According to mBEEF, a neutral N vacancy (site 1 of 3) in Sr2LaNbN4 (Pmn21) (32-atom cell, from the pure elements) (remark: doubtful: it includes the strain energy of another functional's geometry) has a formation energy of 3.70 eV.